rev-vdW-DF2 predicts that the band of the Si-O stretch of O bonded to Hf and Si (mixed with the Hf-O stretch of O bonded to Hf and Si; one mode per cell) at the reacting site after the step O-Hf(C5H5)(NMe2)(OH)* + H2O → O-Hf(C5H5)(OH)2* + HNMe2 (earlier: HfCp(NMe2)3 binds at O-H and loses NMe2 as HNMe2, then H2O replaces the grafted group's NMe2 with OH, releasing HNMe2) on Q³ α-cristobalite SiO<sub>2</sub>(101) surface (4.9 SiOH nm⁻²) (cell area 1.6 nm²) (remark: such values missed their lab check in r2SCAN+rVV10; the product may have lower forms) has a vibrational frequency in the harmonic approximation of 1027 1/cm.